First-principles data

1. VN (P-6m2), Al migration by the interstitial mechanism: optB86b-vdW on r2SCAN geometries (remark: not checked against measurements) Em (3D) 2.39 eV, dissolution energy of Al at the rate-limiting saddle point (reference: bulk aluminum) 10.72 eV
2. an isolated pair of neutral Co and Lu atoms, lowest electronic state found, relative to the separate atoms: scalar-relativistic LDA (remark: not checked against measurements) interatomic potential energy U(r) at r = 0.7 Å 661.9 eV, interatomic potential energy U(r) at r = 0.8 Å 362.0 eV, interatomic potential energy U(r) at r = 0.9 Å 203.3 eV, interatomic potential energy U(r) at r = 1 Å 116.5 eV, interatomic potential energy U(r) at r = 1.1 Å 66.58 eV, interatomic potential energy U(r) at r = 1.2 Å 36.84 eV
3. protonolysis reaction CrO2Cl2(g) + HCOOH(g) → CrO2(HCOO)Cl(g) + HCl(g): ωB97X-D3(BJ) activation entropy at 298 K and 1 bar relative to the separated reactants on the singlet surface -174.1 J/(mol K), zero-point energy of the singlet transition state relative to the separated reactants -8.1 kJ mol⁻¹
4. 4H-SiC, P dopant on a C site neighboring a vacancy on the Si sublattice, on a hexagonal Si lattice site and a quasi-cubic C lattice site, total spin moment 1 μB in the 0 charge state and 0 μB in the -1 charge state: HISS (remark: the same atoms are lower as another defect; the spin is unsure; it has rearranged away from the named sites; one charge would lose its carrier to a band; such values missed their lab check) reorganisation energy λ for q = 0, starting at the q = -1 equilibrium geometry 2.17 eV
5. dissociative electron attachment to gas-phase AsH2(SH) yielding AsH(SH)⁻ + H: ωB97M-V//ωB97X-D3(BJ) (remark: not checked against measurements) thermodynamic threshold energy at 0 K 1.50 eV
6. model 2 of a 4H-SiC slab with SiO2-covered polar surfaces, O atom (bonded to 2 Si at 1.63 to 1.64 Å with an angle of 125°; 3.1 Å from the defect's centre; 2.6 Å into the amorphous SiO2 from the interface at the Si face (0001) of 4H-SiC) at a Si dangling bond (backed by three C) with added F (charge 0; 0.1 Å into the 4H-SiC from the interface at the Si face (0001) of 4H-SiC) in a stack: PBEsol ΔSCF on HSE06 geometries (remark: atoms' shifts narrowly missed their lab check; one small model of the interface) O 1s core-level shift with respect to the mean binding energy in the interior of a-SiO2 without the defect -0.63 eV, initial-state term of the O 1s XPS chemical shift, measured from the mean peak position within the amorphous SiO2 layer of the model without the defect -0.31 eV, final-state shift ΔEFS(O 1s) vs. the mean line inside a-SiO2 without the defect -0.32 eV
7. pyrrole adsorbed on diamond(100)-(2×1), with one H on each dimer atom, coverage 0.99 per nm², intact: HSE06-D3//r2SCAN+rVV10 (remark: not checked against measurements) E_ads (negative for stable adsorption) -0.37 eV
8. H atom transfer from adsorbed CHCHCHCH to the Si-terminated C54-TiSi2(111) surface, leaving CHCHCHC*: RPBE//rev-vdW-DF2 reaction barrier measured from the adsorbed reactant 1.22 eV